First-principles data

compound	space group	case	method	remark	result
AlBP2	P-4m2	on the lattice of AlBAs2	PET-OMat-S (machine-learned potential)	without LO-TO splitting	highest optical phonon frequency at Γ 613 cm^-1
Ag3SbTe3	R3c	-	PET-OMAD-S (machine-learned potential)	-	lowest optical phonon frequency at Γ (imaginary shown as negative) 19.62 cm^-1
In2Ga3P3TeSe2	Pmm2	-	SCAN	-	density of states within about 0.4 eV of the Fermi energy 0.052 states/eV per atom
Rh2Ge	P-62m	-	DFT-PBEsol	-	density of states within about 0.2 eV of the Fermi energy 0.860 states/eV per atom